First-principles data

Within r2SCAN+SOC, a neutral gold-site vacancy (next to 1 Au, 4 Ca, 3 In and 3 Pd) in trigonal In2Au3PdCa2 (P3m1) (supercell size: 32 atoms) is found to have a mean density of states in a window of roughly ±0.4 eV centred on EF of 0.432 states/eV per atom.